Formula  Symmetry  Functional  Result
GdVAs30Te16Se32  Cm  r2SCAN+rVV10  bulk modulus 27 GPa
PtZn2Ga  P63/mmc, no. 194  r2SCAN+rVV10  shear modulus 49 GPa; Young's modulus 132 GPa
half-Heusler MgCuSb (1 1 0)  -  r2SCAN  work function 3.92 eV
geikielite (MgTiO3)  R-3, no. 148  HSE06  net moment 0.00 μB/atom